compound, space group, system, functional, lowest Γ-point phonon frequency excluding acoustic modes (imaginary reported as negative) [cm^-1]
Ga3Al2P3Sb2, Imm2, -1% biaxial strain in the (001) plane, PET-OMat-S (machine-learned potential), 48.16
Sc₂Ag₃, I4/mmm, under 5 GPa, r²SCAN, 98.08